DFT results

Co5BSi2 (101) surface (I4/mcm), 5.8 Å slab
functional: DFT-r2SCAN
total magnetic moment per atom: 0.78 μ_B/atom

cesium tribromide (11-20) surface (R-3m), 16.0 Å slab
functional: HISS+SOC
conduction band minimum below the vacuum level: 3.88 eV

Cu4Pd8La (C2/m), Au-for-Pd substitution (Au_Pd) (12-fold site), substitution level 1/16
functional: DFT-PBEsol
ΔE_sub: -0.19 eV

PbFCl-type europium oxychloride (P4/nmm), F-for-O substitution (F_O), substitution level 1/8
functional: SevenNet-0 (machine-learned potential)
ΔE_sub: -2.61 eV

SnTi2 (I4/mmm), neutral antisite Ti on the Sn sublattice (Ti_Sn), periodic cell with 27 atoms
functional: N12
average DOS within approximately ±0.4 eV of the Fermi level: 1.195 states/eV per atom

ordered Mg0.5Zn0.5Se (010) surface (Pmc2_1), 14.2 Å slab
functional: DFT-r2SCAN
γ_surf: 0.49 J m⁻²

InY3O (P6_3/mmc), S-for-O substitution (S_O), substitution level 1/6
functional: DFT-r2SCAN
unit-cell parameter a: 6.854 Å
cell parameter along the c axis: 5.665 Å
⟨d⟩ from the doped site to its 6 NNs: 2.593 Å
volume change per atom: 3.295 %

In3Rh2Hf3 (P31m), neutral antisite Rh on the Hf sublattice (Rh_Hf), relative to the pure elements, supercell of 48 atoms
functional: r²SCAN-L
remark: doubtful: it includes the strain energy of another functional's geometry
energy of formation: 1.12 eV

IrMn2N (11-20) surface (P-6m2), 9.2 Å slab
functional: DFT-r2SCAN
remark: doubtful: the cells may be in different spin or electronic states, so their differences needn't come from the stated change
total magnetic moment per atom: 1.26 μ_B/atom

Sn2Ni4Ca (101) surface (I4/mcm), 5.4 Å slab
functional: DFT-PBEsol
average DOS within approximately ±0.2 eV of the Fermi level: 0.823 states/eV per atom

KCaClBr2 (Cmcm)
functional: r²SCAN+D3(BJ)
calculated largest energy gap near the Fermi level: 5.157 eV
calculated E_LUMO − E_HOMO: 5.157 eV

GaInAuCa (110) surface (C2/m), 8.2 Å slab
functional: DFT-r2SCAN
γ_surf: 0.94 J m⁻²

Tl3Ag2NaS6 (C2/m)
functional: DFT-HSE06
maximum zone-centre phonon frequency ω_max of the modelled cell: 263.6 cm-1

sylvanite AgAuTe4, neutral Ag vacancy (V_Ag), relative to the pure elements, supercell of 24 atoms
functional: PBEsol+D3(BJ)
remark: doubtful: it includes the strain energy of another functional's geometry
energy of formation: 0.90 eV

InScS2 (R-3m)
functional: DFT-r2SCAN
directional harmonic mean hole mass ⟨1/m_h*⟩⁻¹: 0.292 m₀

AuCrTe2 (R-3m), (11-20) surface, 5.9 Å film
functional: DFT-PBEsol
WF: 4.90 eV